Simulation summary

Formula & Space group & System & Theory & Remark & Result & lab value \\
\hline
SnZnS$_{2}$ & P6$_{3}$mc, hexagonal & sheet, 1 monolayer & HSE06+BSE & - & E$_{B}$ of the lowest-lying direct exciton 0.517 eV & - \\
B20 PtAl & P213 & Mn substituting for Pt, 6.25% Mn & AM05 & - & electronic density of states near the Fermi level (within about 0.4 eV) 0.246 states/eV per atom; spin polarization near the Fermi level -40.59 %; total magnetic moment per cell 3.69 μB; maximum atom-resolved spin moment 3.169 μB & - \\
La$_{2}$Pt$_{3}$Zn$_{4}$In & P$\bar{4}$m2, tetragonal & neutral Pt-on-Zn antisite defect (site 2 of 3), 30 atoms per supercell, pure elements as reference & N12 & doubtful: it includes the strain energy of another functional's geometry & defect formation energy 0.00 eV & - \\
MgCu$_{2}$SnSe$_{4}$ & Pmn2$_{1}$, orthorhombic & - & DFT-r2SCAN & - & mean atomic volume 24.0 Å^3/atom & - \\
TaW2MoSe8 & P-6m2 & neutral Se vacancy (site 1 of 4), 36-atom cell, from the pure elements & PET-MAD-S 1.6 (machine-learned potential) & doubtful: it includes the strain energy of another functional's geometry & defect formation energy 2.83 eV & - \\
Ge$_{3}$S$_{2}$Se & P2$_{1}$/m, monoclinic & P-for-S substitution (site 1 of 2), x_P = 25% & r2SCAN+rVV10 & - & a-axis length 5.665 Å; unit-cell parameter b 3.614 Å; unit-cell parameter c 12.55 Å; mean dopant–neighbour distance over the 3 closest atoms 2.433 Å; relative variation of the volume per atom -2.196 % & - \\
Cd$_{2}$BiSbO$_{6}$ & R3, rhombohedral & - & revTPSS & - & calculated electronic band gap 1.79 eV & - \\
CaNiCN (100) & P4/nmm, tetragonal & 10.3 Å thick film & MACE-MPA-0 (machine-learned potential) & - & surface energy γ 1.08 J m-2 & - \\
CaLaPt$_{2}$Ni$_{6}$B$_{2}$ & P6/mmm, hexagonal & neutral vacant B site, 36 atoms per supercell, pure elements as reference & DFT-HSE06 & doubtful: it includes the strain energy of another functional's geometry & defect formation energy 2.34 eV & - \\
TiSn$_{4}$S$_{8}$Se$_{2}$ & C2/m, monoclinic & sheet, N = 2 layers & TM & - & electron affinity 5.75 eV & - \\
zinc-blende beryllia (110) & - & 8.1 Å thick film & DFT (LDA) & - & electron affinity 1.68 eV & BeO (P63mc): electron affinity 1.5 eV \\
Zr$_{5}$Ga$_{3}$ (101) & I4/mcm, tetragonal & 4.8 Å thick film & DFT-PBEsol & - & workfunction 3.70 eV & - \\